Computed values

At the r²SCAN level, an O atom (bonded to 2 In and 1 Ga at 1.87 to 2.20 Å) in a-In–Ga–Zn–O with cation ratio In:Ga:Zn = 2:1:1 (no defects, quench #2) (remark: such values missed their lab check; a learned potential made the glass) shows a C_Q(¹⁷O) of 4.44 MHz and a quadrupole asymmetry parameter η of 0.66.
At the r²SCAN level, an O atom (bonded to 2 In and 1 Zn; 3.32 Å from the defect) at interstitial H (charge +1; as a hydroxyl; nearest metals Zn at 2.3 Å, In at 2.5 Å, Zn at 2.8 Å, In at 2.9 Å and Zn at 3.1 Å) in a-InGaZnO4 (cooling rate 270 K/ps) (remark: such values missed their lab check; a learned potential made the glass) shows a C_Q(¹⁷O) of 5.05 MHz and a quadrupole asymmetry parameter η of 0.05.
According to LAK on r2SCAN geometries, an O atom (bonded to 1 In, 1 Ga and 2 Zn; 3.77 Å from the defect) at interstitial H (charge +1; as a hydroxyl; nearest metals Zn at 2.4 Å, Zn at 2.6 Å, In at 2.7 Å, In at 2.7 Å and In at 2.8 Å) in a-In–Ga–Zn–O with cation ratio In:Ga:Zn = 2:2:1 (remark: such values missed their lab check; a learned potential made the glass) has a C_Q(¹⁷O) of 2.37 MHz.
At the LAK on r2SCAN geometries level, an O atom (bonded to 2 In and 2 Zn; 2.91 Å from the defect) at an O vacancy holding two H (charge 0; as two H on metals; the missing O was bonded to 3 In; nearest metals In at 2.0 Å, In at 2.4 Å, In at 2.5 Å, In at 2.6 Å and In at 3.1 Å) in a-In–Ga–Zn–O with cation ratio In:Ga:Zn = 5:1:6 (remark: such values missed their lab check; a learned potential made the glass; includes a lasting rearrangement of the glass) shows a C_Q(¹⁷O) of 1.15 MHz.
According to r²SCAN, an O atom (bonded to 4 In; to 3 In without the defect; 2.70 Å from the defect) at interstitial H (charge -1; as H on metal; nearest metals In at 1.8 Å, In at 2.7 Å, In at 2.7 Å, In at 3.1 Å and In at 3.1 Å) in a-In–Ga–Zn–O with cation ratio In:Ga:Zn = 10:1:1 (remark: such values missed their lab check; a learned potential made the glass; usually not the lowest form at this charge) has a C_Q(¹⁷O) of -3.25 MHz and a quadrupole asymmetry parameter η of 0.42.
At the LAK on r2SCAN geometries level, an O atom (bonded to 2 In and 1 Ga; 3.51 Å from the defect) at interstitial H (charge -1; as a hydroxyl; nearest metals In at 2.4 Å, Zn at 2.5 Å, In at 2.5 Å, In at 2.8 Å and In at 2.9 Å) in a-In–Ga–Zn–O with cation ratio In:Ga:Zn = 4:1:1 (remark: such values missed their lab check; a learned potential made the glass; metals trap two of the electrons, and in HSE06 such forms are almost never as stable as charge +1; includes a lasting rearrangement of the glass) shows a C_Q(¹⁷O) of 5.26 MHz.
According to r²SCAN, an O atom (bonded to 2 In, 1 Ga and 1 Zn; 3.57 Å from the defect) at interstitial H (charge -1; as a hydroxyl; nearest metals In at 2.3 Å, Zn at 2.5 Å, In at 2.6 Å, Zn at 2.8 Å and In at 2.9 Å) in a-In–Ga–Zn–O with cation ratio In:Ga:Zn = 4:2:3 (remark: such values missed their lab check; a learned potential made the glass; metals trap two of the electrons, and in HSE06 such forms are almost never as stable as charge +1; includes a lasting rearrangement of the glass; the sign means little, as η is near 1) has a C_Q(¹⁷O) of -2.02 MHz and a quadrupole asymmetry parameter η of 0.94.
At the r²SCAN level, an O atom (bonded to 1 In and 3 Zn at 1.97 to 2.09 Å) in a-In–Ga–Zn–O with cation ratio In:Ga:Zn = 1:3:2 (no defects, quench #4) (remark: such values missed their lab check; a learned potential made the glass) shows a C_Q(¹⁷O) of -2.39 MHz and a quadrupole asymmetry parameter η of 0.52.
According to HSE06 on r2SCAN geometries, an O atom (bonded to 1 In and 2 Ga; 2.87 Å from the defect) at an O vacancy holding two H (charge +2; as one H on metal and a hydroxyl; the missing O was bonded to 4 Ga; nearest metals Ga at 1.8 Å, Ga at 2.0 Å, Ga at 2.2 Å, Ga at 2.2 Å and Ga at 3.3 Å) in amorphous indium-gallium oxide (1:2 In:Ga) (remark: such values missed their lab check; a learned potential made the glass) has a C_Q(¹⁷O) of 5.15 MHz.
According to LAK on r2SCAN geometries, an O atom (bonded to 4 Zn; 3.30 Å from the defect) at an O vacancy (charge 0; the missing O was bonded to 2 In and 1 Zn; nearest metals Zn at 1.6 Å, In at 1.9 Å, In at 2.3 Å, Zn at 2.7 Å and Zn at 3.1 Å) in amorphous indium-zinc oxide (1:3 In:Zn) (remark: such values missed their lab check; a learned potential made the glass; it may ionize in a larger cell) has a C_Q(¹⁷O) of -2.64 MHz.
At the r²SCAN level, an O atom (bonded to 2 In and 1 Ga; 3.35 Å from the defect) at an O vacancy (charge +2; the missing O was bonded to 3 In; nearest metals In at 2.6 Å, In at 2.6 Å, In at 2.7 Å, In at 3.1 Å and In at 3.5 Å) in a-In–Ga–Zn–O with cation ratio In:Ga:Zn = 3:1:1 (remark: such values missed their lab check; a learned potential made the glass) shows a C_Q(¹⁷O) of 5.55 MHz and a quadrupole asymmetry parameter η of 0.49.
According to LAK on r2SCAN geometries, an O atom (bonded to 2 Ga and 1 Zn; to 2 Ga and 2 Zn without the defect; 3.68 Å from the defect) at an O vacancy holding one H (charge +1; as H on metal; the missing O was bonded to 1 In and 2 Zn; nearest metals Zn at 1.8 Å, In at 2.0 Å, Zn at 2.8 Å, Zn at 2.9 Å and Zn at 3.0 Å) in a-In–Ga–Zn–O with cation ratio In:Ga:Zn = 1:1:2 (remark: such values missed their lab check; a learned potential made the glass) has a C_Q(¹⁷O) of 5.92 MHz.
At the r²SCAN level, an O atom (bonded to 3 In and 1 Zn; 2.79 Å from the defect) at interstitial H (charge -1; as H on metal; nearest metals In at 1.8 Å, In at 1.9 Å, Zn at 2.9 Å, In at 3.0 Å and Zn at 3.4 Å) in amorphous indium-zinc oxide (2:1 In:Zn) (remark: such values missed their lab check; a learned potential made the glass; usually not the lowest form at this charge) shows a C_Q(¹⁷O) of -2.78 MHz and a quadrupole asymmetry parameter η of 0.46.
At the LAK on r2SCAN geometries level, an O atom (bonded to 1 In, 1 Ga and 1 Zn at 1.83 to 2.11 Å) in a-In–Ga–Zn–O with cation ratio In:Ga:Zn = 2:1:2 (no defects, quench #1) (remark: such values missed their lab check; a learned potential made the glass) shows a C_Q(¹⁷O) of 4.64 MHz.
At the r2SCAN with semicore states level, an O atom (bonded to 2 Ga and 1 Zn at 1.80 to 2.30 Å) in amorphous gallium-zinc oxide (1:2 Ga:Zn) (no defects, quench #1) (remark: such values missed their lab check; a learned potential made the glass) shows a C_Q(¹⁷O) of -4.56 MHz.
At the HSE06 on r2SCAN geometries level, an O atom (bonded to 1 Ga and 3 Zn at 1.89 to 2.13 Å) in amorphous gallium-zinc oxide (1:1 Ga:Zn) (no defects, quench #1) (remark: such values missed their lab check; a learned potential made the glass) shows a C_Q(¹⁷O) of -2.51 MHz.
At the r²SCAN level, an O atom (bonded to 1 In and 3 Ga; 2.93 Å from the defect) at an O vacancy holding one H (charge -1; as H on metal; the missing O was bonded to 1 In and 2 Ga; nearest metals In at 1.5 Å, Ga at 1.7 Å, Ga at 2.7 Å, Ga at 3.5 Å and In at 3.7 Å) in amorphous In-Ga oxide (In:Ga = 1:1) (remark: such values missed their lab check; a learned potential made the glass; metals trap two of the electrons, and in HSE06 such forms are almost never as stable as charge +1) shows a C_Q(¹⁷O) of 2.34 MHz and a quadrupole asymmetry parameter η of 0.68.
At the r²SCAN level, an O atom (bonded to 3 In and 1 Zn; 3.20 Å from the defect) at interstitial H (charge +1; as a hydroxyl; nearest metals Zn at 2.2 Å, In at 2.5 Å, In at 2.5 Å, Zn at 2.7 Å and In at 2.8 Å) in amorphous In-Zn oxide (In:Zn = 5:1) (remark: such values missed their lab check; a learned potential made the glass) shows a C_Q(¹⁷O) of -1.73 MHz and a quadrupole asymmetry parameter η of 0.68.
At the r²SCAN level, an O atom (bonded to 3 Ga; 2.72 Å from the defect) at interstitial H (charge -1; as a hydroxyl; nearest metals Ga at 2.3 Å, Zn at 2.3 Å, In at 2.6 Å, Ga at 2.8 Å and Ga at 3.0 Å) in a-In–Ga–Zn–O with cation ratio In:Ga:Zn = 1:2:1 (remark: such values missed their lab check; a learned potential made the glass; it may ionize in a larger cell; metals trap two of the electrons, and in HSE06 such forms are almost never as stable as charge +1) shows a C_Q(¹⁷O) of 5.92 MHz and a quadrupole asymmetry parameter η of 0.26.
According to r²SCAN, an O atom (neighbours Zn at 1.93 Å (which has 4 O), Zn at 1.93 Å (4 O), In at 2.01 Å (4 O); 2.78 Å from the defect) at an O vacancy holding one H (charge +1; as H on metal; the missing O was bonded to 3 In; nearest metals In at 2.1 Å, In at 2.2 Å, In at 2.9 Å, In at 3.5 Å and Zn at 3.6 Å) in amorphous indium-zinc oxide (1:5 In:Zn) (remark: such values missed their lab check; a learned potential made the glass) has a C_Q(¹⁷O) of 5.03 MHz and a quadrupole asymmetry parameter η of 0.32.
According to r²SCAN, an O atom (bonded to 1 In, 2 Ga and 1 Zn; 3.57 Å from the defect) at an O vacancy holding one H (charge -1; as H on metal; the missing O was bonded to 2 In and 2 Ga; nearest metals Ga at 2.0 Å, In at 2.1 Å, In at 2.2 Å, Ga at 2.2 Å and In at 3.5 Å) in a-In–Ga–Zn–O with cation ratio In:Ga:Zn = 3:2:1 (remark: such values missed their lab check; a learned potential made the glass; metals trap two of the electrons, and in HSE06 such forms are almost never as stable as charge +1) has a C_Q(¹⁷O) of 4.62 MHz and a quadrupole asymmetry parameter η of 0.38.
According to LAK on r2SCAN geometries, an O atom (bonded to 2 In and 2 Zn; 3.18 Å from the defect) at interstitial H (charge -1; as H on metal; nearest metals In at 1.8 Å, Ga at 1.8 Å, Zn at 2.8 Å, Ga at 3.0 Å and In at 3.1 Å) in a-In–Ga–Zn–O with cation ratio In:Ga:Zn = 2:3:1 (remark: such values missed their lab check; a learned potential made the glass; usually not the lowest form at this charge) has a C_Q(¹⁷O) of 2.32 MHz.
At the r2SCAN with semicore states level, an O atom (bonded to 2 In and 2 Zn at 1.94 to 2.25 Å) in a-In–Ga–Zn–O with cation ratio In:Ga:Zn = 2:1:3 (no defects, quench #1) (remark: such values missed their lab check; a learned potential made the glass) shows a C_Q(¹⁷O) of 2.65 MHz.
According to r2SCAN with semicore states, an O atom (bonded to 2 In and 1 Ga at 1.90 to 2.14 Å) in a-In–Ga–Zn–O with cation ratio In:Ga:Zn = 5:1:3 (no defects, quench #3) (remark: such values missed their lab check; a learned potential made the glass) has a C_Q(¹⁷O) of -3.90 MHz.
At the LAK on r2SCAN geometries level, an O atom (bonded to 1 Ga and 2 Zn; 3.12 Å from the defect) at an O vacancy (charge 0; the missing O was bonded to 2 Ga and 2 Zn; nearest metals Ga at 1.4 Å, Ga at 1.6 Å, Zn at 2.1 Å, Zn at 2.5 Å and Zn at 3.3 Å) in a-In–Ga–Zn–O with cation ratio In:Ga:Zn = 1:3:6 (remark: such values missed their lab check; a learned potential made the glass) shows a C_Q(¹⁷O) of 5.18 MHz.
At the r2SCAN with semicore states level, an O atom (bonded to 2 In, 1 Ga and 1 Zn at 1.86 to 2.24 Å) in amorphous In-Ga-Zn oxide (In:Ga:Zn = 3:1:2) (defect-free, quenched sample 1) (remark: such values missed their lab check; a learned potential made the glass) shows a C_Q(¹⁷O) of 1.48 MHz.
According to LAK on r2SCAN geometries, an O atom (bonded to 1 In and 2 Ga; 2.54 Å from the defect) at an O vacancy holding one H (charge +1; as H on metal; the missing O was bonded to 1 In and 3 Ga; nearest metals Ga at 2.0 Å, In at 2.3 Å, Ga at 2.4 Å, Ga at 2.9 Å and In at 3.6 Å) in amorphous indium-gallium oxide (1:5 In:Ga) (remark: such values missed their lab check; a learned potential made the glass) has a C_Q(¹⁷O) of 4.22 MHz.
According to HSE06 on r2SCAN geometries, an O atom (bonded to 3 In at 2.02 to 2.42 Å) in am-In2O3 (no defects, quench #2) (remark: such values missed their lab check; a learned potential made the glass) has a C_Q(¹⁷O) of 5.30 MHz.
According to r2SCAN with semicore states, an O atom (bonded to 3 Ga at 1.85 to 2.14 Å) in amorphous indium-gallium oxide (3:1 In:Ga) (no defects, quench #4) (remark: such values missed their lab check; a learned potential made the glass) has a C_Q(¹⁷O) of 3.97 MHz.
According to LAK on r2SCAN geometries, an O atom (bonded to 1 In and 3 Zn; 3.82 Å from the defect) at interstitial H (charge +1; as a hydroxyl; nearest metals Zn at 2.5 Å, Zn at 2.6 Å, In at 2.6 Å, In at 2.6 Å and Zn at 2.8 Å) in amorphous In-Zn oxide (In:Zn = 1:2) (remark: such values missed their lab check; a learned potential made the glass) has a C_Q(¹⁷O) of 1.88 MHz.